DFT results

According to r²SCAN+rVV10, a bilayer of α-In2Se3-type Ga2Te3 (fourfold side up) on α-In2Se3-type Ga2Te3 (fourfold side down) in AbBcA AcBbA stacking (sites lettered from the bottom, anions in capitals) (remark: not checked against measurements; a layer's own planes slip at some shifts, so it may keep its form only by symmetry) has an energy relative to AbBcA BaCcB stacking of 103.97 meV per unit cell and an interlayer spacing between the facing atomic planes of 4.215 Å.
According to DFT-LDA, a bilayer of α-In2Se3-type In2S3 (fourfold side up) on α-In2Se3-type In2S3 (fourfold side down) midway between AbBcA BaCcB and AbBcA CbAaC stacking (biaxial strain of -2%, stacking sequence read from the bottom up, capital letters denote anions) (remark: not checked against measurements; a layer's own planes slip at some shifts, so it may keep its form only by symmetry) has an energy relative to AbBcA BaCcB stacking of 19.10 meV per unit cell and an interlayer spacing between the facing atomic planes of 2.956 Å.